Simulation summary

[PBEsol] chalcopyrite magnesium germanium arsenide: volume per atom = 24.6 A^3/atom
[PET-OMAD-S (machine-learned potential)] orthorhombic Rh6Ti5V [Immm, #71]: enthalpy of formation = -0.72 eV per atom
[SG4] monoclinic Al8Co2PtRh4Ru [P2/m, #10]: computed bandgap = 0.00 eV
[PBEsol+D3(BJ)] tetragonal Bi2CsMg2Rb [P4mm, #99], neutral vacancy on the Rb sublattice (VRb), 24-atom cell, from the pure elements (remark: doubtful: it includes the strain energy of another functional's geometry): E_f = 2.08 eV